Computed values

DFT-r2SCAN run on (110) HfPdCuIn surface [No. 216], 9.1 Å film finished: mean distance to the nearest neighbour = 2.728 Å, distance between the film's outermost nuclei = 7.015 Å, shortest distance between two atoms = 2.688 Å
DFT-r2SCAN run on (001) Sc3Se surface [No. 63], 4.2 Å film finished: mean distance to the nearest neighbour = 2.786 Å, distance between the film's outermost nuclei = 3.310 Å, shortest distance between two atoms = 2.745 Å
DFT-r2SCAN run on Rb2TcCl2Br4 [I4/mmm], (101) surface, 5.8 Å film finished: mean distance to the nearest neighbour = 2.650 Å, distance between the film's outermost nuclei = 2.983 Å, shortest distance between two atoms = 2.350 Å
DFT-r2SCAN run on (110) MoIr3Al2 surface [No. 123], 10.2 Å film finished: mean distance to the nearest neighbour = 2.541 Å, distance between the film's outermost nuclei = 8.611 Å, shortest distance between two atoms = 2.430 Å
DFT-r2SCAN run on (101) Zr4AuGa surface [No. 124], 4.2 Å film finished: mean distance to the nearest neighbour = 2.796 Å, distance between the film's outermost nuclei = 2.661 Å, shortest distance between two atoms = 2.714 Å
DFT-r2SCAN run on La6AlSb2 [P-62m], (10-10) surface, 7.3 Å film finished: mean distance to the nearest neighbour = 3.177 Å, distance between the film's outermost nuclei = 5.930 Å, shortest distance between two atoms = 3.129 Å
DFT-r2SCAN run on (0001) ScTi3In3 surface [No. 176], 4.7 Å film finished: mean distance to the nearest neighbour = 2.854 Å, distance between the film's outermost nuclei = 2.611 Å, shortest distance between two atoms = 2.686 Å
DFT-r2SCAN run on HfCoAl2 [Cmcm], (001) surface, 13.2 Å film finished: mean distance to the nearest neighbour = 2.455 Å, distance between the film's outermost nuclei = 12.38 Å, shortest distance between two atoms = 2.379 Å
DFT-r2SCAN run on (11-20) Pt2AuCu surface [No. 194], 6.9 Å film finished: mean distance to the nearest neighbour = 2.597 Å, distance between the film's outermost nuclei = 5.728 Å, shortest distance between two atoms = 2.489 Å
DFT-r2SCAN run on (11-20) Ti3NbC2N2 surface [No. 160], 4.6 Å film finished: mean distance to the nearest neighbour = 2.060 Å, distance between the film's outermost nuclei = 3.188 Å, shortest distance between two atoms = 2.005 Å
DFT-r2SCAN run on (110) ScAuAg surface [No. 123], 5.0 Å film finished: mean distance to the nearest neighbour = 2.821 Å, distance between the film's outermost nuclei = 2.484 Å, shortest distance between two atoms = 2.791 Å
DFT-HSE06 run on (11-20) SrSnO3 surface [No. 167], 8.6 Å film finished: mean distance to the nearest neighbour = 2.092 Å, distance between the film's outermost nuclei = 7.833 Å, shortest distance between two atoms = 1.938 Å
DFT-PBEsol run on (101) Ga2SnBi2 surface [No. 139], 11.2 Å film finished: mean distance to the nearest neighbour = 2.818 Å, distance between the film's outermost nuclei = 10.23 Å, shortest distance between two atoms = 2.595 Å
DFT-PBEsol run on CaY3, film, in (0001) orientation,, about 11 Å thick ({0001} on the underlying hexagonal axes), with La for the outermost Ca finished: mean distance to the nearest neighbour = 3.459 Å, height between the outermost atoms = 8.549 Å, distance from a replaced site to the nearest atom of the rest of the film = 3.410 Å
DFT-r2SCAN run on SrNi2Sb2 [P4/nmm], (100) surface, 8.9 Å film finished: mean distance to the nearest neighbour = 2.609 Å, distance between the film's outermost nuclei = 7.174 Å, shortest distance between two atoms = 2.458 Å
DFT-PBEsol run on Ni5Al, film, in (010) orientation,, about 11 Å thick ({110} on the underlying cubic axes), with Co for the outermost Ni finished: mean distance to the nearest neighbour = 2.416 Å, height between the outermost atoms = 9.740 Å, distance from a replaced site to the nearest atom of the rest of the film = 2.388 Å